We ran r2SCAN on Y_{Mg} in ordered Mg0.5Zn0.5O (space group Pmc21, orthorhombic) (atomically ordered alloy) and found that its nearest-neighbour Y–O distance, charge state +1 is 2.14 Å and its off-centre displacement of the Y atom at charge +1 is 0.09 Å.